crystal, space group, case, theory, remark, result
N6 Sc3 Ta1 Ti2, "C2/m, no. 12", "vanadium-for-titanium substitution, on 1 of 6 sublattice sites", DFT-PBEsol, -, DOS within ~0.4 eV of E_F 0.332 states/eV per atom; DOS spin polarization near E_F 1.18 %; total spin moment per cell 0.565 μB
Cd3Zn3S2Se4, Cm, "As substituting for S (site 2 of 2), 1 in 6", DFT-PBEsol, doubtful, total spin moment per cell 0.409 μB; maximum local spin moment 0.086 μB
In1 La1 Zn2, -, "(001) slab, ca. 8 Å thick, in the ordered crystal's own setting, outermost In sites occupied by Al", DFT (r2SCAN), -, calculated E_gap 0.0 eV
Ga1 Ge1 La1 Rh2, "I4mm, no. 107", "point defect In_Ga, on 1 of 5 sublattice sites", BLYP, -, DOS within ~0.4 eV of E_F 0.543 states/eV per atom